DFT results

crystal	case	method	remark	Fermi level, counted upwards from the conduction band minimum, at which the ion takes two electrons and parts into a neutral O vacancy and a distant ion (charge +1) [eV]
fluorine substituting for oxygen in amorphous indium gallium oxide with In:Ga = 1:1	site: O, original bond lengths: O–Ga 1.98 and 2.04 Å, O–In 2.16 and 2.54 Å	HISS	a learned potential made the glass; not checked against measurements; one site in one model	0.71
substitutional F at the O site in a-InGaZnO with In:Ga:Zn = 2:3:1	site: O, original bonds: O–In 2.05 Å, O–In 2.08 Å, O–In 2.11 Å	HSE06 (relaxed in HSE06)	a learned potential made the glass; not checked against measurements; one site in one model; the glass itself moved as HSE06 relaxed it	0.41
Cl on O's site in amorphous In-Ga-Zn oxide (In:Ga:Zn = 1:4:1)	mean over sites	HISS	a learned potential made the glass; not checked against measurements; the sites that gave a value needn't be typical; some of the neutral vacancies are shallow in r2SCAN, and may ionise in a larger cell	-0.03
Cl occupying the oxygen site in a-InGaZnO4 cooled from the melt at 3 K/ps	original O-site coordination: 1 Zn + 3 In at 1.98, 2.15, 2.17 and 2.19 Å, respectively	DFT-HSE06	a learned potential made the glass; not checked against measurements; one site in one model	0.54
substitutional F at the O site in a-InGaZnO with In:Ga:Zn = 1:3:2	O site originally coordinated by three Ga at 1.86, 1.87 and 2.19 Å and one In at 2.30 Å	DD-PBE0	a learned potential made the glass; not checked against measurements; one site in one model	-0.35